We ran DFT (r2SCAN) on Y2Pd3ZnSi4 (space group No. 115) and found that its N(E_F) is 0.28 per eV per atom. When Zr2Tc (space group No. 63) is calculated with DFT (r2SCAN), the N(E_F) is 0.67 per eV per atom. When LaZn4Ga3 (space group No. 123) is calculated with DFT (r2SCAN), the N(E_F) is 0.24 per eV per atom. We ran DFT (r2SCAN) on Sc2Zr3Rh2 (space group No. 12) and found that its N(E_F) is 1.03 per eV per atom. We ran DFT (r2SCAN) on Mn2Pd3Pt3 (space group No. 47) and found that its N(E_F) is 0.87 per eV per atom. When Y2MnPt3Ga4 (space group No. 115) is calculated with DFT (r2SCAN), the N(E_F) is 0.56 per eV per atom. When LaSc2Mg (space group No. 99) is calculated with DFT (r2SCAN), the N(E_F) is 0.85 per eV per atom. When Ta6WRh (space group No. 139) is calculated with DFT (r2SCAN), the N(E_F) is 0.58 per eV per atom. We ran DFT (r2SCAN) on Pt2AuZn4 (space group No. 65) and found that its N(E_F) is 0.25 per eV per atom. When Sr2Pd4Sn3Ge (space group No. 115) is calculated with DFT (r2SCAN), the N(E_F) is 0.49 per eV per atom. We ran DFT (r2SCAN) on YBiRuO6 (space group No. 163) and found that its N(E_F) is 0.23 per eV per atom. We ran DFT (r2SCAN) on CaCrNiP2 (space group No. 119) and found that its N(E_F) is 0.25 per eV per atom. When holmium tetraboride (HoB4) (space group No. 127) is calculated with DFT (r2SCAN), the N(E_F) is 0.096 per eV per atom. When Sc4Ga2O (space group No. 11) is calculated with DFT (r2SCAN), the N(E_F) is 0.31 per eV per atom. When La2Mn2Co15 (space group R-3m) is calculated with DFT (r2SCAN), the N(E_F) is 0.59 per eV per atom. We ran DFT (r2SCAN) on LaPt2Zn3 (space group P6/mmm) and found that its N(E_F) is 0.42 per eV per atom. We ran DFT (r2SCAN) on Ru2ZrSi (space group No. 63) and found that its N(E_F) is 0.55 per eV per atom. When Rh2IrGa3 (space group No. 123) is calculated with DFT (r2SCAN), the N(E_F) is 0.30 per eV per atom. When Ta6NbRh (space group Amm2) is calculated with DFT (r2SCAN), the N(E_F) is 0.70 per eV per atom. When YScP2 (space group P4/mmm) is calculated with DFT (r2SCAN), the N(E_F) is 0.089 per eV per atom. We ran DFT (r2SCAN) on HfIr6Si4 (space group P-6m2) and found that its N(E_F) is 0.41 per eV per atom. We ran DFT (r2SCAN) on SrSc5In3 (space group No. 193) and found that its N(E_F) is 0.75 per eV per atom. When Eu11Cd6Sb12 (space group No. 12) is calculated with r2SCAN+rVV10, the N(E_F) is 0.16 per eV per atom. When Mg8AuGa2 (space group No. 71) is calculated with DFT (r2SCAN), the N(E_F) is 0.29 per eV per atom.